optB88-vdW//rev-vdW-DF2 run on surface reaction COOH_ads → CO2_ads + H_ads on Mo(110) with 10.7 × 10¹⁴ cm⁻² of preadsorbed O, supercell area of 1.12 nm² (remark: the same calculation in rev-vdW-DF2 missed its lab check on clean surfaces' barriers; the layer has a lower arrangement that the search missed; the barrier may be far too high, as the path may not begin at the reactant's lowest pose; the layer rearranges into a higher form than its reference, and a lower one may exist) finished: activation energy from the adsorbed reactant = 1.77 eV, E_TS(covered) − E_TS(clean), both relative to the gas phase = 1.17 eV
r²SCAN+rVV10 run on monoclinic (P21/c) HfO2 with Y on 3.12% of cation sites and F on 1.56% of anion sites, fully relaxed, single Hf31YO63F SQS finished: monoclinic β angle = 99.2 degrees, cell volume per cation = 34.46 Å3
PBE0-D3(BJ)//ωB97X-D3(BJ) run on precursor complex for gas-phase conversion of MoCl5 and Si(OCH3)(OSiH3)3 into Mo(CH3O)Cl4 and SiCl(OSiH3)3, doublet; second reactant: a molecular model of a methoxy group; surface modeled: silica (remark: not checked against measurements) finished: H − H(separated reactants) at 298 K = -61.6 kJ mol⁻¹
ωB97X-D3(BJ) run on exchange reaction WF6(g) + BH3(g) → WHF5(g) + BH2F(g) finished: R_W–F (reacting bond in reactant 1) = 1.84 angstrom, BO_Mayer(W–F) of the reacting bond in reactant 1 = 1.09, q_Hirshfeld(W) in the first reactant = 0.99 e, length of the boron–hydrogen bond that reacts in the second reactant = 1.20 angstrom, Mayer's bond order for the reacting boron-hydrogen bond in the second-listed reactant = 0.98, Hirshfeld atomic charge q(B) in the second reactant = 0.18 e
r²SCAN-D4//PBE0-D3(BJ) run on the gas-phase reaction HfCl3(NEt2) → HfHCl3 + EtN=CHMe (remark: not checked against measurements; the saddle lies below the separated products) finished: ΔH‡_298K for a single step = 163.6 kJ mol⁻¹
HSE06 on r²SCAN geometries run on amorphous InGaZnO4 (cooled at 3 K/ps), Ga atom (bonded to 4 O; 3.82 Å from the defect) at an O vacancy (charge +2; the missing O was bonded to 3 In; nearest metals In at 2.3 Å, In at 2.6 Å, In at 2.7 Å, Ga at 2.8 Å and Ga at 3.1 Å) (remark: such values missed their lab check; a learned potential made the glass; the sign means little, as η is near 1) finished: gallium-71 quadrupolar coupling C_Q = 15.1 MHz
rev-vdW-DF2 run on elementary step cyclo[CH2CHCHCHCHCHCHCH]* → cyclo[CHCHCHCHCHCHCHCH]* + H* on the Cu(111) surface (remark: this method missed its lab check) finished: activation energy from the adsorbed reactant = 0.86 eV
transition-state theory on ωB97M-V//r²SCAN+rVV10 run on amorphous SiO2 with 4.1 OH/nm², reaction O-H* + SiHCl3 → O-SiHCl2* + HCl, 1.45 nm² supercell, gas pressure 10 Pa (remark: r2SCAN+rVV10 missed its lab check on sticking probabilities; one patch of a glass that a learned potential made; the reference surface relaxed to a lower form; the slab has a lower form) finished: log10 of the back-reaction rate constant in s⁻¹ at 250 °C = 2.1, log10 of the reactive uptake coefficient at 250 °C = -7.9
transition-state theory on rev-vdW-DF2//r²SCAN+rVV10 run on TiN(100) (clean surface), reaction [C6H6N]* + Mo(NMe2)4 → NMe2* + [C6H6N]Mo(NMe2)3 (Mo(NMe2)4 = tetrakis(dimethylamido)molybdenum) at a full inhibitor layer of aniline (bound by aniline → C6H6N* + ½ H2; 4.5 per nm²), 1.78 nm² supercell, gas pressure 10 Pa (remark: not checked against measurements; from a constrained structure, not a true saddle; its electronic state is in doubt; with estimated vibrations) finished: activation energy of the reaction from the adsorbed state, from the local Arrhenius slope at 250 °C = 4.56 eV, log10 of the first-order rate constant for reaction of the adsorbed species, in s⁻¹, at 250 °C = -35.9
RPBE + transition-state theory with r²SCAN vibrations run on AlZr (Cmcm), off-stoichiometric, +0.2 at.% Al (remark: the same calculation in r2SCAN missed its lab check on diffusion in compounds; a lower path may exist) finished: diffusion activation energy Q of Zr in the c direction at 300 °C (net atomic transport, not tracer) = 3.45 eV, log₁₀ of the c-axis Zr diffusivity for net mass transport (not the tracer diffusivity) in cm²/s at 100 °C = -49.2, log₁₀ of the c-axis Zr diffusivity for net mass transport (not the tracer diffusivity) in cm²/s at 300 °C = -33.3, log₁₀ of the c-axis Zr diffusivity for net mass transport (not the tracer diffusivity) in cm²/s at 400 °C = -28.7
r²SCAN run on peroxide state of self-trapped holes (charge +2) in amorphous In-Zn oxide with cation ratio In:Zn = 2:1, on atoms within a few Å of an O site at the top of the valence band, originally bonded to Zn at 1.90 Å, Zn at 2.06 Å, In at 2.19 Å, In at 2.34 Å (remark: a learned potential made the glass; not checked against measurements, and a related check on crystals missed; one site in one model) finished: trap depth E_c − E_t (0/2+) = 0.86 eV, trap level E_t − E_v (0/2+) = 0.04 eV
HSE06 (partly with r²SCAN force constants) + T-matrix and Boltzmann transport run on c-BAs, Sb_B, +2 charge state, 1 × 10²⁰ defects per cm³, excluding phonon scattering by free carriers (remark: the same calculation in r2SCAN missed its lab check on dopants that give free carriers; from a small supercell, whose images affect the defect strongly) finished: avg. phonon-defect relaxation rate 1/τ_def (f = 1.5 THz) = 0.87 ns⁻¹, avg. phonon-defect relaxation rate 1/τ_def (f = 2 THz) = 4.4 ns⁻¹, avg. phonon-defect relaxation rate 1/τ_def (f = 3 THz) = 240 ns⁻¹, avg. phonon-defect relaxation rate 1/τ_def (f = 4 THz) = 73 ns⁻¹, avg. phonon-defect relaxation rate 1/τ_def (f = 6 THz) = 63 ns⁻¹, avg. phonon-defect relaxation rate 1/τ_def (f = 8 THz) = 40 ns⁻¹
optB88-vdW//rev-vdW-DF2 run on surface reaction BH2Cl_ads → BH2_ads + Cl_ads on single-crystal Rh(211) (remark: not checked against measurements) finished: ΔE of reaction with adsorbates at infinite separation = -0.69 eV
HSE06//r²SCAN+rVV10 run on O-adsorbed diamond(100) (θ = 23.7 O/nm², clean starting surface: 2×1, symmetric dimers), reaction 1/2 O2(g) → O(surface), 1.01 nm² supercell (remark: r2SCAN+rVV10 missed its lab check on metals; a rebuilt layer, which a real surface needn't reach; r2SCAN+rVV10's magnetism here may be an artefact) finished: mean ΔE_rxn from zero up to this coverage = -2.45 eV, interval-averaged reaction energy (coverage from 15.8/nm² to the current coverage) = -1.63 eV
PBE0-D3(BJ)/SMD//B3LYP-D4 run on splitting of Si(OH)F2-OSi(OH)3 (model cluster for SiO2) at its Si–O bond by the HF2⁻ anion together with the NH4⁺ cation in aqueous medium, with 3 extra water molecules treated explicitly, 1 mol L⁻¹ preassembled etchant, via an associative pathway (remark: this method missed its lab check; in ωB97M-V/SMD it lies below a neighboring minimum, so is no barrier from that side) finished: Gibbs free energy of TS3 (H transfer) relative to the separated reactants at 25 °C = 2.8 kJ mol⁻¹
ωB97X-D3(BJ) run on gaseous RhCp(PH3)⁺, doublet, cation of: (cyclopentadienyl)(phosphine)rhodium finished: Hirshfeld charge on Rh = 0.40 e, Hirshfeld charge of the cyclopentadienyl ligand = 0.29 e, q_Hirshfeld(PH3) = 0.31 e, Hirshfeld spin population on the Rh atom = 0.69, Cp spin population (Hirshfeld) = 0.26, net spin on coordinated PH₃ by Hirshfeld partitioning = 0.04
PBEsol run on wurtzite Al0.83Sc0.17N with Ga on 50% of the cation sites, stress-free, one quasi-random Ga24Al16Sc8N48 cell finished: clamped static relative permittivity perpendicular to the c axis = 10.08, ε_33^S (static) = 11.88
HSE06 run on beta-Si3N4 (P63/m), interstitial H, charge 0, spin 1/2, about C3h symmetry, nucleus: Si with 4 N at 1.73 to 1.74 Å, 2.68 Å from the atom with the most spin, mean of 3 alike (remark: this charge is never the stable one; the isotropic part lacks core polarization) finished: eigenvalue of A(²⁹Si) closest to zero = -1.89 MHz, ²⁹Si principal hyperfine coupling constant (intermediate in magnitude) = -2.03 MHz, ²⁹Si A-tensor eigenvalue of greatest magnitude = -3.42 MHz
optB88-vdW//rev-vdW-DF2 run on CN* → C* + N* on C-precovered Ir(111) (3.9 C atoms/nm²), supercell area of 1.03 nm² (remark: the same calculation in rev-vdW-DF2 missed its lab check on clean surfaces' barriers; the barrier may be too high, as the path starts above the reactants' lowest state; the layer rearranges into a higher form than its reference, and a lower one may exist; the search may have missed a lower arrangement of the layer) finished: activation energy from the adsorbed reactant = 2.40 eV, reverse barrier referenced to the products adsorbed separately = 1.72 eV, E_TS(covered) − E_TS(clean), both relative to the gas phase = 0.99 eV
LAK on r²SCAN geometries run on amorphous In-Ga-Zn-O (In:Ga:Zn = 1:4:1), In atom (bonded to 5 O; 3.11 Å from the defect) at an O vacancy holding two H (charge +2; as one H on metal and a hydroxyl; the missing O was bonded to 3 Ga; nearest metals Ga at 1.8 Å, Ga at 2.4 Å, Ga at 2.8 Å, Ga at 2.9 Å and Ga at 3.1 Å) (remark: such values missed their lab check, which had only other elements; a learned potential made the glass) finished: C_Q(¹¹⁵In) = 375 MHz
r²SCAN+rVV10 run on Bi_6 cluster adsorbed on Ta(110), lowest-energy 3D or upright configuration finished: minimum Bi–Bi distance within the cluster = 2.81 angstrom, nearest-neighbour distance to surface Ta = 2.81 angstrom, Q_Bader of the cluster = -1.73 e, m_s of the cluster (Hirshfeld, net) = 0.0 μB, cluster/support interaction energy with the isolated cluster kept at its adsorbed geometry (positive for attraction) = 12.81 eV
PBEsol run on CdRuLa4 (F-43m), r2SCAN lattice parameters and atomic positions finished: resistivity–mean free path product, constant-λ approximation = 42.2 ×10⁻¹⁶ Ω m²
r²SCAN run on diffusion of the Al vacancy along the (211) twin boundary in θ-CuAl2 (remark: not checked against measurements) finished: defect segregation energy with respect to bulk CuAl2 (negative = bound) = -0.56 eV
PBEsol on rescaled r²SCAN geometries run on Al (Fm-3m), interstitial H paired with interstitial O, 108-site supercell, H–O distance 3.43 Å, no shared host neighbors, H coordinated by 4 Al and O by 4 Al (remark: not checked against measurements; takes r2SCAN's k-mesh correction, which is too large for this functional) finished: pair binding energy (positive when binding is favorable) = 0.015 eV
PBEsol on HSE06 geometries run on rutile SnO2, N_O, charge +1, spin 1, about Cs symmetry, nucleus: Sn with 5 O at 1.97 to 2.07 Å and 1 N at 2.14 Å, 2.14 Å from the atom with the most spin (remark: this charge is never the stable one; the isotropic part lacks core polarization) finished: isotropic ¹¹⁹Sn hyperfine coupling constant A_iso = 212 MHz, anisotropic ¹¹⁹Sn hyperfine coupling constant b (A∥ = a + 2b) = 2.86 MHz
rev-vdW-DF2 run on Al(N(CH3)3) adsorbed on W(110) finished: minimum adsorbate–surface Al–W distance = 2.55 angstrom, aluminum–nitrogen bond length in the adsorbate = 2.03 angstrom, carbon–nitrogen bond length in the adsorbate = 1.49 angstrom
PBEsol + Boltzmann transport with a constant mean free path run on NiAs-type IrSn (P63/mmc), r2SCAN structure (remark: the same calculation in r2SCAN missed its lab check) finished: 295 K Hall concentration (unsigned, from the mean Hall coefficient) = 6.82 ×10²² cm⁻³, ratio of Hall mobility to mean free path (in nm) at 295 K = 0.827 cm2/V·s
r²SCAN+rVV10 run on pristine RuAl (110) facet, C atom (bonded to 3 H and C) of intact adsorbed EtCOOH, adsorbed at a surface density of 1.00 × 10¹⁴ per cm² finished: minimum C–H bond length = 1.09 angstrom, distance from C to its farthest bonded H neighbor = 1.10 angstrom, carbon–carbon bond length = 1.52 angstrom, perpendicular height above the outermost heavy atom of the adsorbate-free substrate = 3.3 angstrom
r²SCAN run on amorphous In-Ga-Zn-O (In:Ga:Zn = 5:1:3), Zn atom (bonded to 4 O; 3.70 Å from the defect) at an O vacancy (charge +2; the missing O was bonded to 4 In; nearest metals In at 2.1 Å, In at 2.4 Å, In at 2.5 Å, In at 2.6 Å and Zn at 3.7 Å) (remark: such values missed their lab check; a learned potential made the glass) finished: ⁶⁷Zn quadrupole coupling C_Q (eQV_zz/h) = 20.2 MHz, asymmetry η_Q of the quadrupole coupling tensor = 0.58
ωB97M-V//ωB97X-D3(BJ) run on dissociation of CrCl2⁻ into CrCl⁻ and Cl in the gas phase (remark: not checked against measurements; a ground state's spin is unsure) finished: energy of dissociation at 0 K = 5.30 eV
r²SCAN run on diffusion of the Al self-interstitial along the Σ7 (321)[-111] symmetric tilt grain boundary in CsCl-type NiAl (remark: not checked against measurements; a path might leave an antisite behind; may depend on the cell's width) finished: migration activation energy E_a,m parallel to [1-45] = 1.40 eV
PBEsol ΔSCF on HSE06 geometries run on amorphous Al2O3 on amorphous InGaZnO4, O atom (bonded to 1 Ga at 1.88 Å, 1 Zn at 1.91 Å, 1 Cu at 2.09 Å and 1 In at 2.27 Å; bonded to the added Cu; 3.4 Å into the amorphous InGaZnO4 from the interface) at Cu on Ga's site with added H (charge 0; spin moment 1 μB; 1.6 Å into the amorphous InGaZnO4 from the interface) in a stack (remark: atoms' shifts narrowly missed their lab check; one small model of the interface) finished: initial-state contribution to the O 1s core-level shift relative to the mean line position inside defect-free amorphous InGaZnO4 = -0.30 eV, O 1s final-state shift, referenced to the mean peak position in the interior of the pristine amorphous InGaZnO4 = 0.03 eV